{"formula": "planar-constrained hexagonal h-AlN with 12.5% of the cations replaced by Li and 25% by Hf", "case": "stress-free, one quasi-random Al30Hf12Li6N48 cell", "xc": "r2SCAN+rVV10", "mean Bader charge of Al [e]": 2.51, "mean Bader charge of Li [e]": 0.88, "mean Bader charge of Hf [e]": 2.34, "mean Bader charge of N [e]": -2.27}
{"formula": "rock salt AlN with Sr on 4.17% of the cation sites and Ti on 4.17% of the cation sites", "case": "stress-free, one quasi-random Al44Sr2Ti2N48 cell", "xc": "r2SCAN+rVV10", "mean Bader charge of Al [e]": 2.54, "mean Bader charge of Ti [e]": 2.11, "mean Bader charge of Sr [e]": 1.35, "mean Bader charge of N [e]": -2.47}